Formula & Space group & Functional & Remark & Result \\
\hline
Ba$_2$SrNAs & P4/mmm & PET-MAD-S 1.6+D3(BJ) (machine-learned potential) & - & single-crystal elastic constant C44 30.11 GPa; isotropic Poisson ratio (VRH) 0.231; longitudinal wave velocity of the polycrystalline aggregate 4.121 km/s; S-wave velocity of the polycrystalline material 2.436 km/s; Debye temperature derived from elastic moduli 261.2 K \\
TaTiPd$_2$ & P4mm & PET-MAD-S 1.6 (machine-learned potential) & - & single-crystal elastic constant C44 93.78 GPa; isotropic Poisson ratio (VRH) 0.342; longitudinal wave velocity of the polycrystalline aggregate 4.525 km/s; S-wave velocity of the polycrystalline material 2.220 km/s; Debye temperature derived from elastic moduli 294.7 K \\
LiZnAs & P6$_3$mc & PET-OMAD-S (machine-learned potential) & - & single-crystal elastic constant C44 35.21 GPa; isotropic Poisson ratio (VRH) 0.265; longitudinal wave velocity of the polycrystalline aggregate 4.589 km/s; S-wave velocity of the polycrystalline material 2.596 km/s; Debye temperature derived from elastic moduli 339.1 K \\
BaPdCuAl & R3m & hybrid DFT (HSE06) & - & single-crystal elastic constant C44 -4.97 GPa \\
Ra$_2$LaBiO$_6$ & R-3 & PET-MAD-S 1.6 (machine-learned potential) & doubtful: the cell is unstable against strain in DFT & single-crystal elastic constant C44 57.58 GPa; isotropic Poisson ratio (VRH) 0.293; longitudinal wave velocity of the polycrystalline aggregate 4.667 km/s; S-wave velocity of the polycrystalline material 2.523 km/s; Debye temperature derived from elastic moduli 321.9 K \\
In$_7$P$_4$As$_3$ & R3m & PET-OMAD-S (machine-learned potential) & - & single-crystal elastic constant C44 24.28 GPa; isotropic Poisson ratio (VRH) 0.297; hardness (Vickers, empirical estimate) 4.243 GPa; longitudinal wave velocity of the polycrystalline aggregate 4.353 km/s; S-wave velocity of the polycrystalline material 2.338 km/s; Debye temperature derived from elastic moduli 260.4 K \\
Lu$_3$Ag$_2$Al & P-3m1 & PET-OMAD-S (machine-learned potential) & - & single-crystal elastic constant C44 27.86 GPa; isotropic Poisson ratio (VRH) 0.324; longitudinal wave velocity of the polycrystalline aggregate 3.456 km/s; S-wave velocity of the polycrystalline material 1.763 km/s; Debye temperature derived from elastic moduli 211.2 K \\
CsScTe$_2$ & P6$_3$/mmc & PET-MAD-S 1.6 (machine-learned potential) & - & single-crystal elastic constant C44 21.37 GPa; isotropic Poisson ratio (VRH) 0.236; longitudinal wave velocity of the polycrystalline aggregate 3.418 km/s; S-wave velocity of the polycrystalline material 2.008 km/s; Debye temperature derived from elastic moduli 200.6 K \\
Cs2HgGeSe4 & I-42m & PET-OMAD-S (machine-learned potential) & - & single-crystal elastic constant C44 6.35 GPa; isotropic Poisson ratio (VRH) 0.299; longitudinal wave velocity of the polycrystalline aggregate 2.381 km/s; S-wave velocity of the polycrystalline material 1.275 km/s; Debye temperature derived from elastic moduli 134.4 K \\
La$_2$Pd$_2$GeAs & P-6m2 & PET-OMAD-S (machine-learned potential) & - & single-crystal elastic constant C44 29.35 GPa; isotropic Poisson ratio (VRH) 0.357; longitudinal wave velocity of the polycrystalline aggregate 4.008 km/s; S-wave velocity of the polycrystalline material 1.888 km/s; Debye temperature derived from elastic moduli 226.0 K \\
Pb5Se4Te & I4/mmm & DFT-PBEsol & - & single-crystal elastic constant C44 16.17 GPa; isotropic Poisson ratio (VRH) 0.261; longitudinal wave velocity of the polycrystalline aggregate 3.282 km/s; S-wave velocity of the polycrystalline material 1.866 km/s; Debye temperature derived from elastic moduli 200.0 K \\
PtS & P4$_2$/mmc & DFT (r2SCAN) & - & single-crystal elastic constant C44 29.12 GPa; isotropic Poisson ratio (VRH) 0.387; longitudinal wave velocity of the polycrystalline aggregate 4.364 km/s; S-wave velocity of the polycrystalline material 1.877 km/s; Debye temperature derived from elastic moduli 238.0 K \\
Au$_3$Pd$_2$In & P-6m2 & PET-OMat-S (machine-learned potential) & - & single-crystal elastic constant C44 37.16 GPa; isotropic Poisson ratio (VRH) 0.412; longitudinal wave velocity of the polycrystalline aggregate 3.246 km/s; S-wave velocity of the polycrystalline material 1.256 km/s; Debye temperature derived from elastic moduli 162.4 K \\
Ti$_2$RuRh & Fm-3m & DFT (r2SCAN) & - & single-crystal elastic constant C44 80.69 GPa; isotropic Poisson ratio (VRH) 0.355; longitudinal wave velocity of the polycrystalline aggregate 6.033 km/s; S-wave velocity of the polycrystalline material 2.864 km/s; Debye temperature derived from elastic moduli 392.6 K \\
Be$_2$CuGaS$_4$ & I-42m & PET-MAD-S 1.6 (machine-learned potential) & - & single-crystal elastic constant C44 65.16 GPa; isotropic Poisson ratio (VRH) 0.272; longitudinal wave velocity of the polycrystalline aggregate 6.575 km/s; S-wave velocity of the polycrystalline material 3.682 km/s; Debye temperature derived from elastic moduli 479.8 K \\
HfTaTi2N4 & I4/mmm & PET-OMAD-S (machine-learned potential) & - & single-crystal elastic constant C44 89.45 GPa; isotropic Poisson ratio (VRH) 0.288; longitudinal wave velocity of the polycrystalline aggregate 6.681 km/s; S-wave velocity of the polycrystalline material 3.643 km/s; Debye temperature derived from elastic moduli 558.2 K \\
Au2GaAlO4 & P-6m2 & PET-OMAD-S+D3(BJ) (machine-learned potential) & - & single-crystal elastic constant C44 36.75 GPa; isotropic Poisson ratio (VRH) 0.328; longitudinal wave velocity of the polycrystalline aggregate 5.245 km/s; S-wave velocity of the polycrystalline material 2.654 km/s; Debye temperature derived from elastic moduli 395.2 K \\
Al$_4$PAs$_2$Sb & I-42m & GFN1-xTB (tight binding) & - & single-crystal elastic constant C44 40.94 GPa; isotropic Poisson ratio (VRH) 0.319; hardness (Vickers, empirical estimate) 4.357 GPa; longitudinal wave velocity of the polycrystalline aggregate 5.330 km/s; S-wave velocity of the polycrystalline material 2.747 km/s; Debye temperature derived from elastic moduli 325.4 K \\
Sr$_2$PtSe & P4/mmm & PET-MAD-S 1.6+D3(BJ) (machine-learned potential) & - & single-crystal elastic constant C44 17.59 GPa; isotropic Poisson ratio (VRH) 0.253; longitudinal wave velocity of the polycrystalline aggregate 3.599 km/s; S-wave velocity of the polycrystalline material 2.071 km/s; Debye temperature derived from elastic moduli 222.5 K \\
Ni$_2$CuSi & I4/mmm & PET-OMat-S (machine-learned potential) & - & single-crystal elastic constant C44 100.3 GPa; isotropic Poisson ratio (VRH) 0.365; longitudinal wave velocity of the polycrystalline aggregate 5.899 km/s; S-wave velocity of the polycrystalline material 2.718 km/s; Debye temperature derived from elastic moduli 409.9 K \\
TaRhCu$_2$ & I4/mmm & PET-MAD-S 1.6 (machine-learned potential) & - & single-crystal elastic constant C44 109.4 GPa; isotropic Poisson ratio (VRH) 0.342; longitudinal wave velocity of the polycrystalline aggregate 4.813 km/s; S-wave velocity of the polycrystalline material 2.360 km/s; Debye temperature derived from elastic moduli 330.3 K \\
GaAl$_3$N$_2$P$_2$ & P3m1 & PET-OMat-S (machine-learned potential) & - & single-crystal elastic constant C44 46.46 GPa; isotropic Poisson ratio (VRH) 0.287; hardness (Vickers, empirical estimate) 7.838 GPa; longitudinal wave velocity of the polycrystalline aggregate 7.371 km/s; S-wave velocity of the polycrystalline material 4.031 km/s; Debye temperature derived from elastic moduli 535.2 K \\
KCd$_2$AlS$_4$ & I-42m & PET-OMat-S+D3(BJ) (machine-learned potential) & - & single-crystal elastic constant C44 17.85 GPa; isotropic Poisson ratio (VRH) 0.343; longitudinal wave velocity of the polycrystalline aggregate 4.061 km/s; S-wave velocity of the polycrystalline material 1.983 km/s; Debye temperature derived from elastic moduli 230.8 K \\
Y$_2$SiTe & P4/mmm & PET-OMAD-S (machine-learned potential) & - & single-crystal elastic constant C44 24.67 GPa; isotropic Poisson ratio (VRH) 0.256; longitudinal wave velocity of the polycrystalline aggregate 4.673 km/s; S-wave velocity of the polycrystalline material 2.675 km/s; Debye temperature derived from elastic moduli 298.5 K \\